Simulation summary

Task: estimate the GGA-PBEsol result for MgIn2GeN4 (I-42m, tetragonal).
Answer: bulk modulus 143 GPa

Q: What does GGA-PBEsol give for MgWCl6 (R-3, rhombohedral)?
A: The bulk modulus is 29 GPa.

Task: estimate the HSE12s result for Ni2SnIn (P4/mmm, tetragonal).
Answer: bulk modulus 133 GPa

Q: What does GGA-PBEsol give for Sn2SiGe2 (Cm, monoclinic)?
A: The bulk modulus is 57 GPa.

Task: estimate the PET-MAD-S 1.6+D3(BJ) (machine-learned potential) result for P8SeS3 (Cm, monoclinic).
Answer: bulk modulus 30 GPa

Q: What does r²SCAN give for WMo2Si6 (C222, orthorhombic)?
A: The bulk modulus is 227 GPa.

Q: What does PET-OMat-S (machine-learned potential) give for PdZnF4 (I-4)?
A: The bulk modulus is 13 GPa.

Q: What does rVV10 give for Si3Te4 (R-3m, rhombohedral)?
A: The bulk modulus is 35 GPa.